Computed values

LAK with a full core hole on r²SCAN geometries predicts that an O atom (neighbours Ga at 1.80 Å (which has 4 O), Zn at 1.90 Å (4 O), Zn at 1.95 Å (4 O)) in amorphous form of InGaZnO₄ (defect-free, quenched sample 2, 1 eV broadening, energy scale calibrated to ZnO's measured peak) (remark: such values missed their lab check; a learned potential made the glass) has an onset energy of the oxygen K-edge NEXAFS spectrum at the 0.25 Mb level of 532.18 eV, an O K-edge XAS centroid (528–548 eV) of 538.34 eV and an O K-edge XAS peak position (only peak) of 535.4 eV.
ωB97M-V//r²SCAN+rVV10 predicts that the reaction OH* + CF3COOH → O2CCF3* + H2O (surface group's replacement) on amorphous SiO₂ surface bearing 4.1 OH groups per nm² (1.45 nm² cell) (remark: not checked against measurements; one patch of a glass that a learned potential made) has a binding energy before reaction (negative if bound) of -0.99 eV, an overall reaction energy, from separated reactants to separated products of 0.04 eV, a reaction energy at the most stable site found, from separated reactants to separated products of -0.08 eV, an E(adsorbed products) − E(separated reactants), before desorption of -0.45 eV and an E_des of the gaseous product of 0.49 eV.